Computed values

Crystal	Case	Theory	Remark	Core-level C 1s binding-energy shift (relative to C bonded to 3 H and C in gaseous SiH2(NHtBu)2, after adding the adsorbate-free surface's work function) [eV]	Initial-state part of the C 1s shift (relative to C bonded to 3 H and C in gaseous SiH2(NHtBu)2, after adding the adsorbate-free surface's work function) [eV]	Final-state (screening) part of the C 1s shift (relative to C bonded to 3 H and C in gaseous SiH2(NHtBu)2, after adding the adsorbate-free surface's work function) [eV]
bare Mo(110)	C atom (bonded to 3 H and C; one of 6 alike) of intact adsorbed SiH2(NHtBu)2, coverage 0.65 per nm²	r²SCAN ΔSCF on r²SCAN+rVV10 geometries	not checked against measurements; at best metastable, as a reacted form is lower	-0.87	1.46	-2.33